Relaxed structures from a DFT study of the etch step (*C)2(*CF)CF + F(g) → (*C)2CF2 + *CF• (F• breaking the C-C dimer bond) on diamond(100)-(2×1), with one F on each dimer atom

They can include metastable forms and reference structures, such as a clean host or a free molecule. Learned potentials proposed many of the starting structures, and made any amorphous part.

A slab (C128F16H16), relaxed in r2SCAN+rVV10 with the first 64 atoms held:
160
Lattice="10.0616 0 0 0 10.0616 0 0 0 20" pbc="T T F"
H 0 0.053 6
H 2.515 0.054 6
H 5.031 0.055 6
H 7.546 0.054 6
H 0 2.539 6.028
H 2.516 2.54 6.028
H 5.031 2.541 6.029
H 7.546 2.54 6.028
H 0 5.085 6
H 2.516 5.085 6
H 5.031 5.085 6.001
H 7.546 5.085 6
H 0 7.57 6.028
H 2.517 7.57 6.029
H 5.031 7.57 6.028
H 7.544 7.57 6.029
C 0 0.473 7.012
C 2.515 0.473 7.012
C 5.031 0.474 7.012
C 7.546 0.473 7.012
C 0 2.096 7.029
C 2.515 2.097 7.029
C 5.031 2.097 7.03
C 7.546 2.097 7.029
C 0 5.504 7.012
C 2.515 5.504 7.012
C 5.031 5.504 7.012
C 7.546 5.504 7.012
C 0 7.127 7.03
C 2.516 7.127 7.03
C 5.031 7.127 7.029
C 7.546 7.127 7.03
C 1.258 0.11 7.818
C 3.773 0.11 7.818
C 6.288 0.11 7.818
C 8.804 0.11 7.818
C 1.258 2.446 7.843
C 3.773 2.446 7.843
C 6.289 2.446 7.843
C 8.804 2.446 7.843
C 1.258 5.141 7.818
C 3.773 5.141 7.819
C 6.288 5.141 7.819
C 8.804 5.141 7.818
C 1.258 7.477 7.843
C 3.774 7.477 7.843
C 6.288 7.477 7.843
C 8.804 7.477 7.843
C 1.258 3.808 8.638
C 3.773 3.808 8.638
C 6.289 3.808 8.638
C 8.804 3.808 8.638
C 1.258 8.839 8.638
C 3.773 8.839 8.638
C 6.288 8.839 8.638
C 8.804 8.839 8.638
C 1.258 1.258 8.823
C 3.773 1.258 8.823
C 6.288 1.258 8.823
C 8.804 1.258 8.823
C 1.258 6.289 8.823
C 3.773 6.289 8.824
C 6.288 6.289 8.824
C 8.804 6.289 8.823
C 0 3.809 9.563
C 2.515 3.809 9.563
C 5.031 3.809 9.563
C 7.546 3.809 9.563
C 0 8.839 9.563
C 2.516 8.839 9.563
C 5.031 8.839 9.563
C 7.546 8.839 9.563
C 0 1.261 9.675
C 2.515 1.261 9.675
C 5.031 1.261 9.675
C 7.546 1.261 9.675
C 0 6.292 9.675
C 2.515 6.292 9.675
C 5.031 6.291 9.675
C 7.546 6.292 9.675
C 0 2.556 10.458
C 2.515 2.556 10.459
C 5.031 2.556 10.459
C 7.546 2.556 10.459
C 0 7.587 10.459
C 2.516 7.587 10.459
C 5.031 7.586 10.459
C 7.546 7.586 10.459
C 0 0.007 10.566
C 2.515 0.008 10.565
C 5.031 0.008 10.566
C 7.546 0.007 10.566
C 0 5.038 10.566
C 2.515 5.038 10.566
C 5.031 5.038 10.566
C 7.546 5.038 10.566
C 1.258 2.558 11.313
C 3.773 2.558 11.313
C 6.289 2.558 11.313
C 8.804 2.558 11.313
C 1.258 7.589 11.313
C 3.773 7.589 11.313
C 6.288 7.589 11.313
C 8.804 7.589 11.313
C 1.258 0.008 11.49
C 3.773 0.008 11.49
C 6.288 0.008 11.49
C 8.804 0.008 11.49
C 1.258 5.039 11.49
C 3.773 5.039 11.49
C 6.288 5.039 11.49
C 8.804 5.039 11.49
C 1.258 1.358 12.287
C 3.773 1.358 12.287
C 6.289 1.358 12.287
C 8.804 1.358 12.287
C 1.258 3.719 12.314
C 3.773 3.718 12.314
C 6.289 3.718 12.314
C 8.804 3.718 12.314
C 1.258 6.389 12.287
C 3.773 6.389 12.287
C 6.288 6.389 12.287
C 8.804 6.389 12.287
C 1.258 8.749 12.314
C 3.773 8.749 12.314
C 6.288 8.749 12.314
C 8.804 8.749 12.314
C 0 1.72 13.096
C 2.515 1.721 13.096
C 5.031 1.72 13.096
C 7.546 1.72 13.096
C 0 3.342 13.116
C 2.516 3.342 13.116
C 5.031 3.342 13.116
C 7.546 3.342 13.116
C 0 6.752 13.096
C 2.515 6.751 13.096
C 5.031 6.751 13.096
C 7.546 6.752 13.096
C 0 8.373 13.116
C 2.515 8.373 13.116
C 5.031 8.373 13.116
C 7.546 8.373 13.116
F 0 1.248 14.358
F 2.515 1.249 14.358
F 5.031 1.249 14.358
F 7.546 1.249 14.358
F 0 3.778 14.39
F 2.516 3.778 14.391
F 5.031 3.778 14.391
F 7.546 3.778 14.39
F 0 6.28 14.359
F 2.515 6.28 14.359
F 5.031 6.28 14.358
F 7.546 6.28 14.358
F 0 8.809 14.391
F 2.516 8.809 14.39
F 5.031 8.809 14.391
F 7.546 8.809 14.391

A slab (C128F16H16), relaxed in r2SCAN+rVV10 with the first 64 atoms held:
160
Lattice="10.0616 0 0 0 10.0616 0 0 0 22.5" pbc="T T F"
H 0 0.053 6
H 2.515 0.054 6
H 5.031 0.055 6
H 7.546 0.054 6
H 0 2.539 6.028
H 2.516 2.54 6.028
H 5.031 2.541 6.029
H 7.546 2.54 6.028
H 0 5.085 6
H 2.516 5.085 6
H 5.031 5.085 6.001
H 7.546 5.085 6
H 0 7.57 6.028
H 2.517 7.57 6.029
H 5.031 7.57 6.028
H 7.544 7.57 6.029
C 0 0.473 7.012
C 2.515 0.473 7.012
C 5.031 0.474 7.012
C 7.546 0.473 7.012
C 0 2.096 7.029
C 2.515 2.097 7.029
C 5.031 2.097 7.03
C 7.546 2.097 7.029
C 0 5.504 7.012
C 2.515 5.504 7.012
C 5.031 5.504 7.012
C 7.546 5.504 7.012
C 0 7.127 7.03
C 2.516 7.127 7.03
C 5.031 7.127 7.029
C 7.546 7.127 7.03
C 1.258 0.11 7.818
C 3.773 0.11 7.818
C 6.288 0.11 7.818
C 8.804 0.11 7.818
C 1.258 2.446 7.843
C 3.773 2.446 7.844
C 6.289 2.446 7.844
C 8.804 2.446 7.843
C 1.258 5.141 7.818
C 3.773 5.141 7.819
C 6.288 5.141 7.819
C 8.804 5.141 7.818
C 1.258 7.477 7.843
C 3.774 7.477 7.843
C 6.288 7.477 7.843
C 8.804 7.477 7.843
C 1.258 3.808 8.638
C 3.773 3.808 8.638
C 6.289 3.808 8.638
C 8.804 3.808 8.638
C 1.258 8.839 8.638
C 3.773 8.839 8.638
C 6.288 8.839 8.638
C 8.804 8.839 8.638
C 1.258 1.258 8.823
C 3.773 1.258 8.823
C 6.288 1.258 8.823
C 8.804 1.258 8.823
C 1.258 6.289 8.823
C 3.773 6.289 8.824
C 6.288 6.289 8.824
C 8.804 6.289 8.823
C 0 3.809 9.563
C 2.515 3.808 9.563
C 5.031 3.808 9.563
C 7.546 3.809 9.563
C 0 8.839 9.563
C 2.516 8.839 9.563
C 5.031 8.839 9.563
C 7.546 8.839 9.563
C 0 1.261 9.675
C 2.516 1.261 9.675
C 5.031 1.261 9.675
C 7.546 1.261 9.675
C 0 6.292 9.675
C 2.515 6.292 9.675
C 5.031 6.291 9.675
C 7.546 6.292 9.675
C 0 2.556 10.459
C 2.515 2.556 10.459
C 5.031 2.556 10.459
C 7.546 2.556 10.459
C 0 7.587 10.459
C 2.516 7.586 10.459
C 5.031 7.586 10.459
C 7.546 7.586 10.459
C 0 0.008 10.566
C 2.516 0.007 10.566
C 5.031 0.007 10.566
C 7.546 0.007 10.566
C 0 5.038 10.566
C 2.515 5.038 10.566
C 5.031 5.038 10.566
C 7.546 5.038 10.566
C 1.258 2.558 11.313
C 3.773 2.558 11.314
C 6.289 2.558 11.313
C 8.804 2.558 11.313
C 1.258 7.589 11.313
C 3.773 7.589 11.313
C 6.289 7.589 11.314
C 8.804 7.589 11.313
C 1.258 0.008 11.49
C 3.773 0.008 11.49
C 6.289 0.008 11.49
C 8.804 0.008 11.49
C 1.258 5.039 11.49
C 3.773 5.039 11.49
C 6.288 5.039 11.49
C 8.804 5.039 11.49
C 1.258 1.358 12.287
C 3.773 1.358 12.287
C 6.289 1.358 12.287
C 8.804 1.358 12.287
C 1.258 3.718 12.314
C 3.773 3.718 12.314
C 6.289 3.718 12.314
C 8.804 3.718 12.314
C 1.258 6.389 12.287
C 3.773 6.389 12.287
C 6.289 6.389 12.287
C 8.804 6.389 12.287
C 1.258 8.749 12.314
C 3.773 8.749 12.314
C 6.289 8.749 12.314
C 8.804 8.749 12.314
C 0 1.72 13.096
C 2.515 1.72 13.096
C 5.031 1.72 13.096
C 7.546 1.72 13.096
C 0 3.342 13.116
C 2.515 3.342 13.116
C 5.031 3.342 13.116
C 7.546 3.342 13.116
C 0 6.751 13.096
C 2.516 6.751 13.096
C 5.031 6.751 13.096
C 7.546 6.751 13.096
C 0 8.373 13.116
C 2.516 8.373 13.116
C 5.031 8.373 13.116
C 7.546 8.373 13.116
F 0 1.248 14.358
F 2.515 1.248 14.358
F 5.031 1.248 14.358
F 7.547 1.248 14.358
F -0.001 3.778 14.391
F 2.515 3.778 14.39
F 5.031 3.778 14.391
F 7.546 3.778 14.391
F 0 6.279 14.358
F 2.516 6.279 14.358
F 5.032 6.279 14.358
F 7.547 6.279 14.358
F -0.001 8.809 14.39
F 2.515 8.809 14.391
F 5.03 8.808 14.391
F 7.546 8.809 14.391

A slab (C128F17H16, net moment 1 μB), relaxed in r2SCAN+rVV10 with the first 64 atoms held:
161
Lattice="10.0616 0 0 0 10.0616 0 0 0 22.5" pbc="T T F"
H 0 0.053 6
H 2.515 0.054 6
H 5.031 0.055 6
H 7.546 0.054 6
H 0 2.539 6.028
H 2.516 2.54 6.028
H 5.031 2.541 6.029
H 7.546 2.54 6.028
H 0 5.085 6
H 2.516 5.085 6
H 5.031 5.085 6.001
H 7.546 5.085 6
H 0 7.57 6.028
H 2.517 7.57 6.029
H 5.031 7.57 6.028
H 7.544 7.57 6.029
C 0 0.473 7.012
C 2.515 0.473 7.012
C 5.031 0.474 7.012
C 7.546 0.473 7.012
C 0 2.096 7.029
C 2.515 2.097 7.029
C 5.031 2.097 7.03
C 7.546 2.097 7.029
C 0 5.504 7.012
C 2.515 5.504 7.012
C 5.031 5.504 7.012
C 7.546 5.504 7.012
C 0 7.127 7.03
C 2.516 7.127 7.03
C 5.031 7.127 7.029
C 7.546 7.127 7.03
C 1.258 0.11 7.818
C 3.773 0.11 7.818
C 6.288 0.11 7.818
C 8.804 0.11 7.818
C 1.258 2.446 7.843
C 3.773 2.446 7.844
C 6.289 2.446 7.844
C 8.804 2.446 7.843
C 1.258 5.141 7.818
C 3.773 5.141 7.819
C 6.288 5.141 7.819
C 8.804 5.141 7.818
C 1.258 7.477 7.843
C 3.774 7.477 7.843
C 6.288 7.477 7.843
C 8.804 7.477 7.843
C 1.258 3.808 8.638
C 3.773 3.808 8.638
C 6.289 3.808 8.638
C 8.804 3.808 8.638
C 1.258 8.839 8.638
C 3.773 8.839 8.638
C 6.288 8.839 8.638
C 8.804 8.839 8.638
C 1.258 1.258 8.823
C 3.773 1.258 8.823
C 6.288 1.258 8.823
C 8.804 1.258 8.823
C 1.258 6.289 8.823
C 3.773 6.289 8.824
C 6.288 6.289 8.824
C 8.804 6.289 8.823
C 0 3.809 9.563
C 2.515 3.808 9.563
C 5.031 3.808 9.563
C 7.546 3.809 9.563
C 0 8.839 9.563
C 2.516 8.839 9.563
C 5.031 8.839 9.563
C 7.546 8.839 9.563
C 0 1.261 9.675
C 2.516 1.261 9.675
C 5.031 1.261 9.675
C 7.546 1.261 9.675
C 0 6.292 9.675
C 2.515 6.292 9.675
C 5.031 6.291 9.676
C 7.546 6.292 9.675
C 0 2.556 10.459
C 2.515 2.556 10.459
C 5.031 2.556 10.459
C 7.546 2.556 10.459
C 0 7.587 10.458
C 2.516 7.586 10.459
C 5.031 7.586 10.459
C 7.546 7.586 10.458
C 0 0.008 10.566
C 2.516 0.008 10.566
C 5.031 0.007 10.566
C 7.546 0.007 10.566
C 0 5.038 10.566
C 2.515 5.038 10.566
C 5.031 5.038 10.566
C 7.546 5.038 10.566
C 1.258 2.558 11.313
C 3.773 2.558 11.314
C 6.289 2.558 11.313
C 8.804 2.558 11.313
C 1.258 7.589 11.313
C 3.773 7.589 11.313
C 6.289 7.589 11.313
C 8.804 7.589 11.313
C 1.258 0.008 11.49
C 3.773 0.008 11.49
C 6.289 0.008 11.49
C 8.804 0.008 11.49
C 1.258 5.039 11.49
C 3.773 5.039 11.49
C 6.289 5.039 11.49
C 8.804 5.039 11.49
C 1.258 1.358 12.287
C 3.773 1.358 12.287
C 6.288 1.358 12.287
C 8.804 1.358 12.287
C 1.258 3.718 12.314
C 3.773 3.718 12.314
C 6.289 3.718 12.314
C 8.804 3.718 12.314
C 1.258 6.389 12.287
C 3.773 6.389 12.287
C 6.288 6.389 12.287
C 8.804 6.389 12.286
C 1.258 8.749 12.314
C 3.773 8.749 12.314
C 6.288 8.749 12.314
C 8.804 8.749 12.313
C 0 1.72 13.097
C 2.515 1.72 13.096
C 5.031 1.72 13.096
C 7.546 1.72 13.096
C 0 3.342 13.116
C 2.515 3.342 13.116
C 5.031 3.342 13.116
C 7.546 3.342 13.116
C 0 6.751 13.095
C 2.515 6.751 13.096
C 5.031 6.751 13.097
C 7.546 6.751 13.095
C 0 8.373 13.115
C 2.516 8.373 13.116
C 5.031 8.373 13.116
C 7.547 8.373 13.115
F 0 1.248 14.358
F 2.515 1.248 14.358
F 5.031 1.248 14.358
F 7.547 1.247 14.358
F -0.001 3.779 14.391
F 2.515 3.779 14.39
F 5.031 3.778 14.391
F 7.546 3.779 14.391
F -0.001 6.28 14.358
F 2.515 6.279 14.358
F 5.032 6.279 14.358
F 7.548 6.28 14.358
F 2.515 8.809 14.39
F 5.03 8.809 14.391
F 7.547 8.808 14.391
F 10.06 8.809 14.39
F 8.806 7.564 16.518

A slab (C128F17H16, net moment 1 μB), relaxed in r2SCAN+rVV10 with the first 64 atoms held:
161
Lattice="10.0616 0 0 0 10.0616 0 0 0 22.5" pbc="T T F"
H 0 0.053 6
H 2.515 0.054 6
H 5.031 0.055 6
H 7.546 0.054 6
H 0 2.539 6.028
H 2.516 2.54 6.028
H 5.031 2.541 6.029
H 7.546 2.54 6.028
H 0 5.085 6
H 2.516 5.085 6
H 5.031 5.085 6.001
H 7.546 5.085 6
H 0 7.57 6.028
H 2.517 7.57 6.029
H 5.031 7.57 6.028
H 7.544 7.57 6.029
C 0 0.473 7.012
C 2.515 0.473 7.012
C 5.031 0.474 7.012
C 7.546 0.473 7.012
C 0 2.096 7.029
C 2.515 2.097 7.029
C 5.031 2.097 7.03
C 7.546 2.097 7.029
C 0 5.504 7.012
C 2.515 5.504 7.012
C 5.031 5.504 7.012
C 7.546 5.504 7.012
C 0 7.127 7.03
C 2.516 7.127 7.03
C 5.031 7.127 7.029
C 7.546 7.127 7.03
C 1.258 0.11 7.818
C 3.773 0.11 7.818
C 6.288 0.11 7.818
C 8.804 0.11 7.818
C 1.258 2.446 7.843
C 3.773 2.446 7.844
C 6.289 2.446 7.844
C 8.804 2.446 7.843
C 1.258 5.141 7.818
C 3.773 5.141 7.819
C 6.288 5.141 7.819
C 8.804 5.141 7.818
C 1.258 7.477 7.843
C 3.774 7.477 7.843
C 6.288 7.477 7.843
C 8.804 7.477 7.843
C 1.258 3.808 8.638
C 3.773 3.808 8.638
C 6.289 3.808 8.638
C 8.804 3.808 8.638
C 1.258 8.839 8.638
C 3.773 8.839 8.638
C 6.288 8.839 8.638
C 8.804 8.839 8.638
C 1.258 1.258 8.823
C 3.773 1.258 8.823
C 6.288 1.258 8.823
C 8.804 1.258 8.823
C 1.258 6.289 8.823
C 3.773 6.289 8.824
C 6.288 6.289 8.824
C 8.804 6.289 8.823
C 0 3.809 9.563
C 2.515 3.809 9.564
C 5.031 3.809 9.564
C 7.546 3.808 9.563
C 0 8.839 9.563
C 2.516 8.839 9.563
C 5.031 8.839 9.563
C 7.546 8.839 9.563
C 0 1.261 9.675
C 2.516 1.261 9.675
C 5.031 1.261 9.675
C 7.546 1.261 9.675
C 0 6.292 9.675
C 2.515 6.292 9.675
C 5.031 6.291 9.675
C 7.546 6.292 9.675
C 0 2.555 10.459
C 2.515 2.556 10.459
C 5.031 2.556 10.459
C 7.546 2.556 10.459
C 0 7.587 10.459
C 2.516 7.586 10.458
C 5.031 7.587 10.459
C 7.546 7.587 10.458
C 0 0.008 10.566
C 2.516 0.008 10.566
C 5.031 0.008 10.566
C 7.546 0.007 10.566
C 0 5.038 10.566
C 2.515 5.038 10.566
C 5.031 5.038 10.566
C 7.546 5.038 10.566
C 1.258 2.558 11.313
C 3.773 2.558 11.314
C 6.289 2.558 11.313
C 8.804 2.558 11.313
C 1.258 7.589 11.314
C 3.773 7.589 11.313
C 6.288 7.589 11.313
C 8.804 7.589 11.312
C 1.258 0.008 11.49
C 3.773 0.008 11.49
C 6.289 0.008 11.49
C 8.804 0.008 11.49
C 1.258 5.039 11.49
C 3.773 5.039 11.491
C 6.289 5.039 11.49
C 8.804 5.039 11.491
C 1.258 1.358 12.287
C 3.773 1.358 12.287
C 6.288 1.358 12.287
C 8.804 1.358 12.287
C 1.258 3.718 12.314
C 3.773 3.718 12.314
C 6.289 3.718 12.314
C 8.804 3.718 12.314
C 1.258 6.389 12.287
C 3.773 6.389 12.287
C 6.288 6.389 12.286
C 8.805 6.389 12.286
C 1.258 8.749 12.314
C 3.773 8.749 12.314
C 6.288 8.749 12.313
C 8.804 8.749 12.313
C 0 1.72 13.096
C 2.515 1.72 13.096
C 5.031 1.721 13.096
C 7.546 1.72 13.096
C 0 3.342 13.116
C 2.515 3.342 13.116
C 5.031 3.342 13.117
C 7.546 3.342 13.116
C 0 6.752 13.096
C 2.515 6.752 13.097
C 5.031 6.751 13.096
C 7.546 6.752 13.093
C 0 8.373 13.116
C 2.515 8.373 13.116
C 5.03 8.373 13.117
C 7.546 8.374 13.116
F 0 1.248 14.358
F 2.515 1.248 14.358
F 5.031 1.248 14.358
F 7.546 1.246 14.358
F 0 3.779 14.39
F 2.515 3.778 14.391
F 5.032 3.78 14.391
F 7.546 3.777 14.391
F 2.516 6.279 14.358
F 5.033 6.279 14.358
F 7.55 6.266 14.353
F 10.06 6.28 14.359
F 2.516 8.81 14.39
F 5.032 8.809 14.391
F 7.546 8.809 14.389
F 10.059 8.809 14.39
F 7.173 7.098 16.549

A slab (C128F17H16, net moment 1 μB), relaxed in r2SCAN+rVV10 with the first 64 atoms held:
161
Lattice="10.0616 0 0 0 10.0616 0 0 0 22.5" pbc="T T F"
H 0 0.053 6.001
H 2.515 0.054 6
H 5.031 0.055 6
H 7.546 0.054 6
H 0 2.539 6.028
H 2.516 2.54 6.028
H 5.031 2.541 6.029
H 7.546 2.54 6.028
H 0 5.085 6
H 2.516 5.085 6
H 5.031 5.085 6.001
H 7.546 5.085 6
H 0 7.57 6.028
H 2.517 7.57 6.029
H 5.031 7.57 6.028
H 7.544 7.57 6.029
C 0 0.473 7.012
C 2.515 0.473 7.012
C 5.031 0.474 7.012
C 7.546 0.473 7.012
C 0 2.096 7.029
C 2.516 2.097 7.029
C 5.031 2.097 7.03
C 7.546 2.097 7.029
C 0 5.504 7.012
C 2.516 5.504 7.012
C 5.031 5.504 7.012
C 7.546 5.504 7.012
C 0 7.127 7.03
C 2.516 7.127 7.03
C 5.031 7.127 7.029
C 7.546 7.127 7.03
C 1.258 0.11 7.818
C 3.773 0.11 7.818
C 6.288 0.11 7.818
C 8.804 0.11 7.818
C 1.258 2.446 7.843
C 3.773 2.446 7.844
C 6.289 2.446 7.844
C 8.804 2.446 7.843
C 1.258 5.141 7.818
C 3.773 5.141 7.819
C 6.288 5.141 7.819
C 8.804 5.141 7.818
C 1.258 7.477 7.843
C 3.774 7.477 7.843
C 6.288 7.477 7.843
C 8.804 7.477 7.843
C 1.258 3.808 8.638
C 3.773 3.808 8.638
C 6.289 3.808 8.638
C 8.804 3.808 8.638
C 1.258 8.839 8.638
C 3.774 8.839 8.638
C 6.288 8.839 8.638
C 8.804 8.839 8.638
C 1.258 1.258 8.823
C 3.773 1.258 8.823
C 6.288 1.258 8.823
C 8.804 1.258 8.823
C 1.258 6.289 8.823
C 3.774 6.289 8.824
C 6.288 6.289 8.824
C 8.804 6.289 8.823
C 0.007 3.806 9.554
C 2.515 3.809 9.563
C 5.025 3.806 9.554
C 7.546 3.807 9.556
C 2.516 8.839 9.566
C 5.036 8.838 9.573
C 7.546 8.838 9.571
C 10.056 8.838 9.572
C 0.002 1.261 9.674
C 2.515 1.26 9.676
C 5.029 1.261 9.674
C 7.546 1.261 9.675
C 0 6.294 9.674
C 2.516 6.293 9.676
C 5.031 6.294 9.675
C 7.546 6.292 9.674
C 0.003 2.555 10.453
C 2.516 2.555 10.458
C 5.028 2.554 10.453
C 7.546 2.556 10.455
C 0.013 5.033 10.542
C 5.019 5.032 10.542
C 7.546 5.035 10.545
C 2.516 7.586 10.464
C 5.041 7.584 10.478
C 7.546 7.581 10.476
C 10.051 7.584 10.478
C -0.001 0.013 10.571
C 2.516 0.007 10.571
C 5.032 0.013 10.572
C 7.546 0.012 10.572
C 2.516 5.04 10.564
C 1.259 2.559 11.311
C 3.772 2.559 11.311
C 6.284 2.563 11.306
C 8.809 2.563 11.306
C 1.254 7.587 11.323
C 3.777 7.587 11.323
C 6.256 5.025 11.441
C 8.837 5.025 11.441
C 6.318 7.579 11.354
C 8.775 7.579 11.354
C 1.256 0.01 11.497
C 3.775 0.009 11.497
C 6.287 0.021 11.496
C 8.806 0.022 11.496
C 1.261 5.039 11.484
C 3.77 5.039 11.484
C 1.257 1.363 12.29
C 3.774 1.363 12.29
C 6.292 1.39 12.309
C 8.801 1.39 12.309
C 1.26 3.722 12.308
C 3.771 3.722 12.308
C 6.274 3.739 12.275
C 8.818 3.739 12.275
C 6.284 6.334 12.291
C 8.808 6.334 12.292
C 1.257 6.384 12.292
C 3.774 6.384 12.292
C 1.256 8.747 12.324
C 3.775 8.747 12.324
C 6.288 8.756 12.332
C 8.804 8.757 12.332
C 0.001 1.737 13.099
C 2.516 1.725 13.096
C 5.031 1.736 13.099
C 7.547 1.853 13.125
C 2.516 3.346 13.112
C 0.001 3.357 13.106
C 5.03 3.357 13.106
C 7.546 3.418 13.051
C 7.546 6.24 13.055
C 2.515 6.746 13.101
C 5.035 6.737 13.11
C 10.058 6.738 13.11
C 2.515 8.37 13.124
C 5.036 8.368 13.129
C 10.057 8.368 13.129
C 7.546 8.785 13.222
F 7.543 9.923 13.874
F 7.547 3.831 14.324
F 7.545 5.912 14.323
F 7.55 7.992 14.309
F 2.516 1.253 14.359
F 5.034 1.26 14.361
F 10.059 1.26 14.361
F 2.515 3.783 14.387
F 5.038 3.805 14.376
F 10.055 3.805 14.376
F 0.001 6.289 14.378
F 2.515 6.275 14.364
F 5.03 6.288 14.378
F 2.516 8.803 14.4
F 5.048 8.807 14.404
F 10.046 8.808 14.403
F 7.547 1.72 14.48
